First-principles data

At the DFT (PBEsol) level, MgLaCuAu (#160) (in the unit cell of MgLaPtAu) shows a bulk resistivity × MFP, basal plane of 9.545 10⁻¹⁶ Ω m² and a c-axis resistivity–mean free path product of 23.99 10⁻¹⁶ Ω m².

According to DFT (r2SCAN), Hf3Pd (#123) has a bulk resistivity × MFP, basal plane of 12.83 10⁻¹⁶ Ω m² and a c-axis resistivity–mean free path product of 12.37 10⁻¹⁶ Ω m².